Calculated properties

At the HSE06 hybrid DFT level, Cr at an interstitial site adjacent to an Al substitutional in Si (net spin moment: 4 μB for charge +1, 5 μB for charge 0) (remark: such values missed their lab check) shows a relaxation energy (charge +1, from the geometry of charge 0) of 0.07 eV, a Huang Rhys factor (charge +1, from the geometry of charge 0) of 2.9, an effective phonon energy (charge +1, along the +1/0 configuration coordinate) of 23 meV, a relaxation energy (charge 0, from the geometry of charge +1) of 0.07 eV, a Huang Rhys factor (charge 0, from the geometry of charge +1) of 3.1 and an effective phonon energy (charge 0, along the +1/0 configuration coordinate) of 23 meV.

At the DD-r²SCAN level, Ti on Si's site next to interstitial H in 4H-SiC in P63mc (on the quasi-cubic site of Si, net spin 1 μB at charge 0 and 0 μB at charge -1, in a metastable form at charge 0) (remark: one charge is never the lowest (negative U); such values missed their lab check) shows a relaxation energy (charge 0, from the geometry of charge -1) of 0.37 eV, a Huang Rhys factor (charge 0, from the geometry of charge -1) of 7.0, an effective phonon energy (charge 0, along the 0/-1 configuration coordinate) of 46 meV, a relaxation energy (charge -1, from the geometry of charge 0) of 0.51 eV, a Huang Rhys factor (charge -1, from the geometry of charge 0) of 8.6 and an effective phonon energy (charge -1, along the 0/-1 configuration coordinate) of 54 meV.

According to HISS, an O vacancy adjacent to W substituting for Hf in m-HfO2 (4-coordinate O site, mean O–Hf bond length 2.20 Å, spin-only moments 1 μB (charge +1) and 2 μB (charge 0)) (remark: such values missed their lab check) has a relaxation energy (charge +1, from the geometry of charge 0) of 0.89 eV, a Huang Rhys factor (charge +1, from the geometry of charge 0) of 20, an effective phonon energy (charge +1, along the +1/0 configuration coordinate) of 36 meV, a relaxation energy (charge 0, from the geometry of charge +1) of 0.90 eV, a Huang Rhys factor (charge 0, from the geometry of charge +1) of 21 and an effective phonon energy (charge 0, along the +1/0 configuration coordinate) of 35 meV.

According to HSE06 hybrid DFT, C substituting for O in rutile SnO2 (magnetic moment 0 μB in charge state +4 and 1 μB in charge state +3, metastable configuration in charge states +4 and +3) (remark: it has rearranged away from the named sites; one charge is never the lowest (negative U); the same atoms are lower as another defect; from an extrapolated curve; such values missed their lab check) has a relaxation energy (charge +3, from the geometry of charge +4) of 1.31 eV and a Huang Rhys factor (charge +3, from the geometry of charge +4) of 39.